{"compound": "low-density a-InGaZnO₄ (ρ = 5.53 g/cm³)", "system": "O atom (bonded to 1 In, 1 Ga and 1 Zn; 2.96 Å from the defect) at an O vacancy holding one H (charge -1; as H on metal; the missing O was bonded to 1 Ga and 2 Zn; nearest metals Zn at 1.8 Å, Zn at 2.5 Å, Ga at 2.7 Å, Zn at 3.4 Å and Ga at 3.8 Å)", "method": "LAK on r2SCAN geometries", "remark": "such values missed their lab check; a learned potential made the glass; metals trap two of the electrons, and in HSE06 such forms are almost never as stable as charge +1", "¹⁷O NMR quadrupolar coupling parameter C_Q [MHz]": 3.18}